crystal, case, functional, remark, closest bonding distance of adsorbate Zr to surface F [Å], largest Δr(Zr–N) upon adsorption [Å], largest Δr(Zr–C) upon adsorption [Å], largest Δr(C–N) upon adsorption [Å]
"ZrCp(NMe2)3 adsorbed on fluorinated rutile SnO2(110), with 4.7 terminal F and 4.7 bridging F per nm²", "coverage 0.78 per nm², intact", r²SCAN+rVV10, "the gap nearly closes, so it's sensitive to the cell and method; a lower structure may have been missed; at best metastable, as a reacted form is lower in r2SCAN+rVV10", 2.23, 0.316, -0.071, -0.012